Computed values

A Zn atom (neighbours O at 1.87, 1.89 and 2.02 Å; H at 1.90 Å; nearest metal Zn at 2.74 Å; 1.9 Å from the defect) at interstitial H (charge 0; as H on metal; nearest metals Zn at 1.8 Å, Zn at 1.9 Å, Zn at 2.2 Å, Zn at 2.6 Å and Zn at 2.8 Å) in amorphous gallium-zinc oxide (1:1 Ga:Zn) was studied in HSE06 on r2SCAN geometries (remark: a learned potential made the glass; the structure isn't a minimum in HSE06; the isotropic part lacks core polarization; this form is never the stable one in HSE06), where its A<sub>iso</sub>(⁶⁷Zn) equals -48.1 MHz, its principal value of A(⁶⁷Zn) with the smallest magnitude equals -37.3 MHz, its principal ⁶⁷Zn hyperfine coupling constant of intermediate magnitude equals -48.1 MHz and its principal ⁶⁷Zn hyperfine coupling constant of largest magnitude equals -58.8 MHz.
Within LAK on r2SCAN geometries, an O atom (bonded to 2 In and 1 Ga; 2.82 Å from the defect) at an O vacancy (charge 0; the missing O was bonded to 3 Ga; nearest metals Ga at 1.5 Å, Ga at 1.7 Å, Ga at 2.5 Å, In at 3.0 Å and Ga at 3.3 Å) in amorphous In-Ga oxide (In:Ga = 1:1) (remark: such values missed their lab check; a learned potential made the glass; the sign means little, as η is near 1) is found to have a ¹⁷O quadrupolar coupling constant C_Q of -4.46 MHz.
Within r2SCAN, an In atom (bonded to 5 O and 1 H; to 6 O without the defect; 2.19 Å from the defect) at an O vacancy holding one H (charge +1; as H on metal; the missing O was bonded to 2 In and 2 Zn; nearest metals In at 2.0 Å, Zn at 2.2 Å, In at 2.2 Å, Zn at 2.3 Å and Ga at 3.4 Å) in low-density amorphous InGaZnO<sub>4</sub> (5.24 g/cm³) (remark: such values missed their lab check, which had only other elements; a learned potential made the glass; the sign means little, as η is near 1) is found to have a C_Q(¹¹⁵In) of 248 MHz and an asymmetry parameter of the nuclear quadrupole interaction of 0.91.
Cl in an interstitial position (Cl<sub>i</sub>) in Al<sub>3</sub>Nb [I4/mmm, No. 139] (tetragonal D0_22-ordered, space group I4/mmm (No. 139)) was studied in LAK + defect scattering theory (remark: not checked against measurements; only the initial slope, as a whole at.% may add far less; may not be converged with the cell's size; another form has nearly the same energy), where its Tr(Δρ<sub>0</sub>)/(3c) (c → 0) equals 52.0 μΩ cm per at.%.
A W dopant on a Mo site (W<sub>Mo</sub>) in MoN [Pnma, No. 62] (chemical-potential range limited by precipitation of the pure elements or by vacancies forming spontaneously, without other compounds as competing phases) was studied in optB86b-vdW on r2SCAN geometries (remark: not checked against measurements; the perfect host can distort, which makes this less sure), where its heat of solution of bulk tungsten at the Mo-rich limit equals 0.36 eV and its heat of solution of bulk tungsten at the N-rich limit equals -0.71 eV.
Within transition-state theory with Eckart tunneling on ωB97M-V//ωB97X-D3(BJ), the gas-phase silylation Si(CH3)3(N(CH3)2) + Si2H6 → CH3Si(CH3)2SiH3 + SiH3N(CH3)2 (remark: not checked against measurements) is found to have a log₁₀ of the second-order rate constant (cm³ molecule⁻¹ s⁻¹) in the infinite-pressure limit at 100 °C of -41.0, a log₁₀ of the second-order rate constant (cm³ molecule⁻¹ s⁻¹) in the infinite-pressure limit at 200 °C of -35.8, a log₁₀ of the second-order rate constant (cm³ molecule⁻¹ s⁻¹) in the infinite-pressure limit at 300 °C of -32.4 and a log₁₀ of the second-order rate constant (cm³ molecule⁻¹ s⁻¹) in the infinite-pressure limit at 400 °C of -29.9.
Within r2SCAN+rVV10, TiN(111), with a full layer of O in the places of the next N, after adsorbing 12.9 F per nm² (0.93 nm^2 surface supercell) (remark: a rebuilt layer, which a real surface needn't reach) is found to have a number of cleaved back bonds in the supercell of 18.
The etch step (*N)2(*NH)TiF + H2O(g) → (*N)2TiF(OH)···*NH2 (H2O adding across the Ti-N back bond (to *NH); Ti in place of the reacting Si atom) on NH<sub>2</sub>/NH-terminated β-Si<sub>3</sub>N<sub>4</sub>(0001) (6.0 NH<sub>2</sub>/nm², 6.0 NH/nm²) (supercell cross-section 1.50 nm²) was studied in HSE06-D3(BJ)//r2SCAN+rVV10 with a CCSD(T) cluster correction (remark: r2SCAN+rVV10 missed its lab check on barriers), where its activation energy from the adsorbed state equals 0.83 eV, its ΔE‡ measured from the separated reactants equals 0.31 eV and its reverse barrier equals 0.70 eV.
Interstitial Ta in 3R-MoS2 [R3m] was studied in r2SCAN+rVV10 with HSE06 band edges (remark: a lower state may be missing; a charge may not be stable; such peaks were too low in GaN), where its luminescence band maximum for radiative capture of an electron by the defect with charge +2 equals 0.73 eV.
the reaction HF + SiF<sub>3</sub>(OAs(OH)<sub>2</sub>) → SiF<sub>4</sub> + As(OH)<sub>3</sub> in aqueous solution (1 molar in pure water, molecules treated as undissociated, explicit solvent omitted) was studied in DLPNO-CCSD(T)/CBS//B3LYP-D4 plus ωB97M-V/SMD solvation (remark: checked against only a few measurements; the continuum hydrates HF too weakly), where its free-energy change ΔG from reactants to products at 25 °C equals -18.5 kJ/mol.
S substituting for Co at the coincidence interface of Si-terminated CoSi2(111) with β-Si3N4(0001) (site of lowest segregation energy, one solute atom per 0.49 nm², near-coincidence match of 4:1 surface cells, in-plane rotation 0°, misfit accommodated by straining Si<sub>3</sub>N<sub>4</sub> -1.2% and -1.2%) was studied in r2SCAN (remark: an idealized interface, with no sites tried inside the Si3N4), where its r<sub>min</sub>(S–Si) measured from the solute equals 2.38 Å, its r<sub>min</sub>(S–N) measured from the solute equals 3.15 Å, its Bader charge of the sulfur solute equals -1.29 e and its V<sub>Vor</sub>(S solute) equals 15.7 Å3.
Within r2SCAN+rVV10//rev-vdW-DF2, the surface reaction RuH(PF<sub>3</sub>)<sub>2</sub>_ads → RuH(PF<sub>3</sub>)_ads + PF<sub>3</sub>_ads over Ru(0001) (remark: the same calculation in rev-vdW-DF2 missed its lab check; a bond is so stretched that an adsorbate may be little more than its pieces; a ligand is bound by another atom than usual) is found to have an intrinsic activation energy of the surface step, from the adsorbed reactant of 0.02 eV.
Within LC-ωPBE-D3(BJ)/SMD//B3LYP-D4, the aqueous cleavage of the Si-O bond of Si(OH)-O at a corner of the prism Si6O9, on the edge between its two triangles, whose other corners bear H (a cluster model of SiO2) by HF (explicit solvation by 3 further H2O, 1 mol dm⁻³ etchant, by an associative mechanism) (remark: this method missed its lab check) is found to have a ΔG(separated reactants → product complex) at 25 °C of 15.9 kJ/mol.
near-interface Ti_In plus H in an a-Al<sub>2</sub>O<sub>3</sub>/a-In<sub>3</sub>GaZn<sub>2</sub>O<sub>8</sub> stack (z = 2.3 Å into amorphous In<sub>3</sub>GaZn<sub>2</sub>O<sub>8</sub>, with z = 0 at interface 1) was studied in r2SCAN (remark: one site in one model; shallow levels aren't counted), where its lowest-formation-energy charge state across the whole amorphous In<sub>3</sub>GaZn<sub>2</sub>O<sub>8</sub> band gap equals 2 e.
Within LDA, layered hexagonal phase of AlN containing magnesium at 12.5% and silicon at 12.5% of the cation sites, constrained to stay flat (fully relaxed, single Al<sub>36</sub>Mg<sub>6</sub>Si<sub>6</sub>N<sub>48</sub> SQS) (remark: not checked against measurements) is found to have an E − E<sub>wz</sub> of 179.8 meV per formula unit.
aniline adsorbed on bare CoSi2(111), ending in a Si-Co-Si trilayer (coverage 0.91 per nm², intact) was studied in r2SCAN+rVV10 (remark: not checked against measurements), where its binding energy to the surface (negative if bound) equals -1.30 eV.
Within rev-vdW-DF2, the reaction cyclo[CH(SiI2)CHCHCHCH]* → (Cp)* + SiI2* on Si-terminated hexagonal MoSi2(10-11) (remark: not checked against measurements; the surface itself rearranges) is found to have an energy of reaction with all species adsorbed separately of -0.02 eV.
the gas-phase dissociative ionization e⁻ + SeMe(SH) → Se(SH) + CH3⁺ + 2 e⁻ was studied in PBE0-D3(BJ)//ωB97X-D3(BJ) (remark: not checked against measurements), where its thermodynamic threshold energy at 0 K equals 12.33 eV.
Within HSE06, Pca2₁ ZrO<sub>2</sub> with Lu on 3.12% and Ta on 3.12% of the cation sites (mechanically free, single Zr<sub>30</sub>LuTaO<sub>64</sub> SQS, monodomain, long axis as 1, polarization as 3, sign of P taken from the fluorite reference) (remark: not checked against measurements) is found to have a stiffness matrix element C11 of 344 GPa, a stiffness matrix element C22 of 400 GPa, a stiffness matrix element C33 of 393 GPa, a stiffness matrix element C23 of 129 GPa, a stiffness matrix element C13 of 98 GPa and a stiffness matrix element C12 of 131 GPa.
Within r2SCAN+rVV10, a 5-layer stack of BN in Ab Ca Bc Cb Bc stacking (site letters run upward through the stack, cations lowercase and anions uppercase) (remark: not checked against measurements) is found to have a change in average atomic-site electrostatic potential from layer 1 to layer 2 (numbered from the bottom up) of -93.9 mV, an upward e⁻ transfer (layer 1 → layer 2) of 2.94 ×10¹² cm⁻², a change in average atomic-site electrostatic potential from layer 2 to layer 3 (numbered from the bottom up) of -119.3 mV, an upward e⁻ transfer (layer 2 → layer 3) of 3.22 ×10¹² cm⁻², a change in average atomic-site electrostatic potential from layer 3 to layer 4 (numbered from the bottom up) of -2.7 mV and an upward e⁻ transfer (layer 3 → layer 4) of -0.01 ×10¹² cm⁻².
CH3CH2CHC adsorbed on Si/Ti-terminated C54-TiSi2(131) (axes a < b < c) was studied in rev-vdW-DF2 (remark: this method missed its lab check), where its E<sub>f</sub> (vs. CH<sub>4</sub>(g), H<sub>2</sub>(g)) equals 2.64 eV.
Within PBEsol, the band of the symmetric Si-C stretch of CH3 bonded to Si (one mode per cell) at the reacting site after the step Si-H* + SiMe3(NMe2) → Si-SiMe3* + HNMe2 on H/Si(100)-(2×1) at 1 ML coverage (one H on each dimerized Si) (supercell cross-section 1.2 nm²) (remark: not checked against measurements; the product may have lower forms) is found to have an infrared band strength per cell for out-of-plane polarisation of 3.9 km/mol.
Within HSE06, a N dopant on an O site (N<sub>O</sub>) in alpha-quartz SiO<sub>2</sub> [P3<sub>2</sub>21, No. 154] (spin state with total moment 2 μB for defect charge +1 and 1 μB for defect charge 0) is found to have a total mass-weighted distortion ΔQ (+1/0) of 2.27 amu^½ Å and a largest single-atom relaxation between charge states +1 and 0 of 0.30 Å.
Within rev-vdW-DF2//PBE0-D3(BJ), the gas-phase reaction Ru(C2H5)Cp(CO)2 → RuHCp(CO)2 + C2H4 (remark: not checked against measurements) is found to have a ΔH<sub>r</sub>(T = 298 K) of 64.2 kJ/mol.
Within LDA, perovskite SrTiO3 ((110) film at +2% biaxial strain, space group Cc, pseudocubic axes a ≤ b) (remark: not checked against measurements; its symmetry isn't settled) is found to have an a-axis lattice constant of 3.867 Å, a unit-cell dimension b of 3.867 Å, a cell length c of 3.931 Å, a cell volume per formula unit of 58.75 Å3, a mean interoctahedral B–X–B bond angle of 170.1 ° and a maximum deviation of the cell angles from 90° of 1.9 °.
the second transition state in the aqueous cleavage of the Ti-N bond of Ti(OH)3-NHTi(OH)3 (a cluster model of the oxidised surface of a nitride of Ti) by NH3 (3 further explicit waters, etchant at 1 mol/L, a path on which the metal first binds the new group; at this point: Ti-N breaks) was studied in ωB97M-V/SMD//B3LYP-D4, where its WBI of the Ti–N bond to the leaving group equals 0.04, its IAO-derived charge of the titanium center equals 1.38 e and its IAO charge on the leaving N equals -0.97 e.
Within r2SCAN+rVV10, atomic F adsorbed on bare zinc-blende ZnS(110) (surface coverage 0.82 /nm²) (remark: this method missed its lab check; a bond of the surface opens) is found to have a binding energy to the surface (negative if bound) of -2.75 eV and an adsorption energy relative to ½ F<sub>2</sub> of -1.89 eV.
a coherent rutile TiO<sub>2</sub>/SnO<sub>2</sub> multilayer with periodic (001) stacking (3 and 3 cation planes in turn, stress-free, space group Amm2, the ideal rutile cell's axes a ≤ b, single domain at 0 K and fixed strain) was studied in PBEsol (remark: the same calculation in r2SCAN+rVV10 missed its lab check; the cell is polar, so this may be a frozen ferroelectric's response; undoped rutile TiO2 comes out much too soft), where its smallest principal value of the zero-frequency dielectric tensor equals 25.7, its middle principal value of the diagonalised static permittivity tensor equals 42.9 and its largest principal zero-frequency dielectric constant equals 121.
Within HSE06-D3(BJ)//r2SCAN+rVV10, the reaction N-AlMe2* + H → N-AlMe* + CH4 (ligand's removal by a hydrogen atom; following N-H* + AlMe3 → N-AlMe2* + CH4; the grafted Al is bonded to one N and one NH2 of the surface) on AlN(10-10) with Al-NH<sub>2</sub> and N-H surface groups, one on each top Al and N atom (periodic surface cell, 0.93 nm²) (remark: not checked against measurements) is found to have an activation energy from the adsorbed state of 0.89 eV, an apparent barrier referenced to separated reactants of 0.76 eV and an E<sub>a</sub>,rev (from adsorbed products) of 2.11 eV.
A Zn atom (bonded to 4 O; 3.12 Å from the defect) at an O vacancy (charge 0; the missing O was bonded to 2 In and 2 Zn; nearest metals Zn at 1.7 Å, In at 1.8 Å, In at 2.0 Å, Zn at 2.4 Å and Zn at 3.1 Å) in amorphous oxide with a metal composition of In:Ga:Zn = 5:1:6 was studied in r2SCAN (remark: not checked against measurements; a learned potential made the glass; with the core hole its sign may differ), where its ΔE<sub>B</sub>(Zn 1s, initial state) with respect to the pristine-film Zn average equals 0.39 eV and its initial-state contribution to the Zn 1s binding energy shift, referenced to the same atom with no defect present equals 0.02 eV.
Within rev-vdW-DF2, HCOOH adsorbed on Mo(111) is found to have a vibrational zero-point energy change accompanying adsorption of -0.03 eV, a net Bader charge of the adsorbate of -0.97 e, an adsorption-induced work function shift Δφ for a surface area of 1.2 nm² per adsorbate of -0.05 eV and a highest unscaled harmonic adsorbate frequency ω<sub>max</sub> of 3551 cm-1.
the gas-phase dissociative electron attachment e⁻ + YCl3(CO) → YCl3⁻ + CO was studied in ωB97M-V//ωB97X-D3(BJ) (remark: not checked against measurements), where its thermodynamic threshold energy at 0 K equals -0.87 eV.